Calculated properties

Within r2SCAN+rVV10 with HSE06 band edges, orthorhombic CaCl2(010) grown on β-SiB3(010) is found to have a barrier height for holes going from CaCl2 to SiB3 of -3.11 eV and a barrier height for electrons going from SiB3 to CaCl2 of 1.75 eV.
monoclinic Al2O3(100) on top of tetragonal BaSrTi2O6(110) [perovskite (100)] was studied in r2SCAN+rVV10, where its interfacial work of separation equals 1.90 J/m², its shortest interatomic distance across the interface equals 1.97 Å and its dipole potential step across the interface equals 0.652 eV.